Simulation summary

## Sn impurity in Al24Ga24N48 strained by −1%
VASP (PBEsol, Makov-Payne) results
depth of the (+/−) charge transition level: -0.220 eV
correlation energy U of the defect center: 0.526 eV
optical ionisation energy: 1.01 eV